DFT results

PtIn2 (space group Fm-3m) by the RPA on formation and cohesion (on r2SCAN's orbitals) (remark: from fcc In) -> formation energy by the RPA -0.545 eV per atom
lithium tin selenide (LiSnSe2) (space group Cm) by r2SCAN+rVV10 -> density 4.55 g/cm³, energy above competing phases 34 meV/atom, cohesive energy 3.42 eV/atom
Mg2Ni7 (space group C2/m), (40-1) surface by r²SCAN -> work function 4.13 eV
FeCoB2 (space group Pmc21), double counting: fixed, bands: pbesol, kelvin: 300 by PBEsol+DMFT at 300 K with a fixed double counting -> magnetic ions' share of the states at the poorer edge of the gap by DMFT, taken as 0 if there is no gap or a wide band sets it 0.00 %
CaAg9Al2 intermetallic (space group I4_1/amd) by r²SCAN -> density 7.89 g/cm³, energy above competing phases 39 meV/atom, cohesive energy 3.03 eV/atom, states at Fermi level 0.29 per eV per atom
ZrNbSn (space group I4/mmm), (001) surface by r²SCAN -> work function 3.59 eV
CaCuBi intermetallic (space group P6_3/mmc), compare: mixture by LDA against the same mixture relaxed again -> energy in LDA above the mixture of its competing phases 49 meV per atom
h-YMnO3 (space group P6_3cm) by GGA-PBEsol -> computed band gap 0.55 eV; vs experimental value: optical gap 1.28 eV (hexagonal, single crystal, 298 K, absorption edge)
titanium zinc oxide (Ti3ZnO) (space group Cmcm) by r²SCAN -> shear modulus 98 GPa, Young's modulus 245 GPa
Th6Mn23-type Hf6Co23 by r²SCAN -> computed band gap 0.00 eV
As1 B6 (space group R-3m) by r²SCAN -> energy of formation -0.21 eV/atom
Ge1 Hf1 O4 (space group I4_1/amd) by r²SCAN -> energy of formation -2.81 eV/atom